At the EAM (force field) level, palladium (Pd) (space group Fm-3m, no. 225) (+1.6% equibiaxial strain in (110), other strain components zero) shows a total energy per atom referenced to zero strain of 9.510 meV atom⁻¹ and a mean in-plane normal stress in the tension-positive convention of 6.200 GPa.
At the r2SCAN+rVV10 level, h-boron nitride (uniaxially strained by +1.5% along [1-100]) shows a total energy per atom referenced to zero strain of 5.378 meV atom⁻¹ and an applied uniaxial stress (σ > 0 for tension) of 12.92 GPa.
According to GGA-PBEsol, ZnHgS2 (space group Pna2_1, no. 33) (+1% (001) biaxial strain) has a total energy per atom referenced to zero strain of 1.659 meV atom⁻¹ and a mean in-plane normal stress in the tension-positive convention of 1.200 GPa.
At the r2SCAN+D3(BJ) level, AuLa2LiO2Te2 (space group P-4m2, no. 115) (+1.5% equibiaxial strain in (001), other strain components zero) shows a total energy per atom referenced to zero strain of 5.226 meV atom⁻¹ and a mean in-plane normal stress in the tension-positive convention of 2.525 GPa.
According to rVV10, YLiCl4 (space group C2/m, no. 12) (uniaxially strained by -1% along [010]) has a total energy per atom referenced to zero strain of 0.380 meV atom⁻¹ and an applied uniaxial stress (σ > 0 for tension) of -0.493 GPa.
At the r2SCAN+rVV10 level, alpha-molybdenum ditelluride (uniaxially strained by -1.5% along [0001]) shows a total energy per atom referenced to zero strain of 0.938 meV atom⁻¹ and an applied uniaxial stress (σ > 0 for tension) of -0.700 GPa.
At the r2SCAN meta-GGA level, InTlThF6 (space group P-6, no. 174) (+1.5% (0001) biaxial strain) shows a total energy per atom referenced to zero strain of 2.290 meV atom⁻¹ and a mean in-plane normal stress in the tension-positive convention of 1.371 GPa.
At the GGA-PBEsol level, InSc3N4 (space group Cmmm, no. 65) (+1.5% (001) biaxial strain) shows a total energy per atom referenced to zero strain of 6.962 meV atom⁻¹ and a mean in-plane normal stress in the tension-positive convention of 6.414 GPa.
According to SevenNet-0 (machine-learned potential), Li2CdI4 (space group P-42m) (-1.2% biaxial strain in the (001) plane) has a total energy per atom referenced to zero strain of 0.266 meV atom⁻¹ and a mean in-plane normal stress in the tension-positive convention of -0.102 GPa.
At the r2SCAN meta-GGA level, Sn2PbSrO6 (space group R3, no. 146) (uniaxially strained by -0.8% along [0001]) shows a total energy per atom referenced to zero strain of 0.203 meV atom⁻¹ and an applied uniaxial stress (σ > 0 for tension) of -0.544 GPa.
According to GGA-PBEsol, Ga3InAs2Sb2 (space group R3m, no. 160) (+1.5% (11-20) biaxial strain) has a total energy per atom referenced to zero strain of 4.277 meV atom⁻¹ and a mean in-plane normal stress in the tension-positive convention of 1.666 GPa.
At the r2SCAN+D3(BJ)-ATM level, InCd2AgS4 (space group I-42m, no. 121) (-4.5% (001) biaxial strain) shows a total energy per atom referenced to zero strain of 14.94 meV atom⁻¹ and a mean in-plane normal stress in the tension-positive convention of -2.231 GPa.
At the rVV10 level, Zr3S2Se4 (space group R3, no. 146) (uniaxially strained by +2% along [0001]) shows a total energy per atom referenced to zero strain of 1.162 meV atom⁻¹ and an applied uniaxial stress (σ > 0 for tension) of 0.707 GPa.
According to GGA-PBEsol, Ga4HgP4Se (space group R3m, no. 160) (+1.5% equibiaxial strain in (0001), other strain components zero) has a total energy per atom referenced to zero strain of 5.243 meV atom⁻¹ and a mean in-plane normal stress in the tension-positive convention of 2.521 GPa.
According to r2SCAN+SOC, In4Al2PSb5 (space group P3m1) (-1.5% biaxial strain in the (0001) plane) has a total energy per atom referenced to zero strain of 4.806 meV atom⁻¹ and a mean in-plane normal stress in the tension-positive convention of -1.659 GPa.
At the GGA-PBEsol level, zinc-blende magnesium selenide (space group F-43m, no. 216) (+1% (110) biaxial strain) shows a total energy per atom referenced to zero strain of 1.183 meV atom⁻¹ and a mean in-plane normal stress in the tension-positive convention of 0.751 GPa.
According to GGA-PBEsol, LiCsGeF6 (space group P312, no. 149) (+1.5% (0001) biaxial strain) has a total energy per atom referenced to zero strain of 1.134 meV atom⁻¹ and a mean in-plane normal stress in the tension-positive convention of 0.702 GPa.
According to MEAM (force field), Pd3Co (space group P4/mmm, no. 123) (+2% equibiaxial strain in (001), other strain components zero) has a total energy per atom referenced to zero strain of 16.41 meV atom⁻¹ and a mean in-plane normal stress in the tension-positive convention of 8.979 GPa.
According to GGA-PBEsol, ZnMgS2 (space group I-42d, no. 122) (+3% strain along [110], no Poisson relaxation) has a total energy per atom referenced to zero strain of 5.969 meV atom⁻¹ and an applied uniaxial stress (σ > 0 for tension) of 3.011 GPa.
At the GFN1-xTB (tight binding) level, Al4P2AsSb (space group R3m, no. 160) (-1.5% (0001) biaxial strain) shows a total energy per atom referenced to zero strain of 4.563 meV atom⁻¹ and a mean in-plane normal stress in the tension-positive convention of -2.238 GPa.
According to PET-OMat-S (machine-learned potential), TiNbMoZn (space group P4mm) (-2% uniaxial strain along [001]) has a total energy per atom referenced to zero strain of 2.398 meV atom⁻¹ and an applied uniaxial stress (σ > 0 for tension) of -2.329 GPa.
At the r2SCAN meta-GGA level, B4PAsSb2 (space group Amm2) (-1.5% biaxial strain in the (010) plane) shows a total energy per atom referenced to zero strain of 7.222 meV atom⁻¹ and a mean in-plane normal stress in the tension-positive convention of -5.088 GPa.
At the PET-OMat-S (machine-learned potential) level, CaPd2AsP3 (space group Imm2) (+1.2% biaxial strain in the (001) plane) shows a total energy per atom referenced to zero strain of 2.576 meV atom⁻¹ and a mean in-plane normal stress in the tension-positive convention of 1.657 GPa.
According to GGA-PBEsol, aluminum (Al) (space group Fm-3m, no. 225) (-3.6% strain along [111], no Poisson relaxation) (remark: doubtful: the k-mesh, or the interpolation on it, may be too coarse) has a total energy per atom referenced to zero strain of 11.28 meV atom⁻¹ and an applied uniaxial stress (σ > 0 for tension) of -6.923 GPa.